crystal; system; theory; Wiberg bond order from Cr to the ligand's alcohol O; Cr–O(carboxyl) Wiberg bond index; lowest Cr–O(H2O) WBI; maximum Cr–OH₂ Wiberg bond index
aqueous-phase [Cr(C4H4O6)(H2O)4]+; "octahedral, quartet, ligand bound by 1 alcohol O and 1 carboxyl O, protonated at alcohol O and carboxyl O; ligand, in any protonation state: L-tartrate"; ωB97M-V/SMD//B3LYP-D4 with no outer waters; 0.64; 0.46; 0.26; 0.35